PBE run on TaSiC2 [R3m] finished: density of states N(E) averaged over approximately E_F ± 0.2 eV = 0.387 states/eV per atom, mean Fermi velocity ⟨v_F⟩ = 3.688 10⁵ m/s
LDA run on Mn1 O6 Sr2 Ti1 [P4/mmm, #123], uniaxial strain ∥ [100]: +2%, transverse dimensions constant (remark: not the ground state; doubtful) finished: density of states N(E) averaged over approximately E_F ± 0.2 eV = 0.127 states/eV per atom, spin polarization near the Fermi level = 92.32 %